compound & system & theory & shortest center-to-ligand Ti-O distance [angstrom] & max. central atom-ligand distance d(Ti-O) [angstrom] & θ_min(O–Ti–O) [°] & maximum O–Ti–O valence angle [°] \\
\hline
gaseous Ti(OtBu)4 & name: tetrakis(tert-butoxo)titanium & ωB97X-D3(BJ) & 1.794 & 1.805 & 108 & 111 \\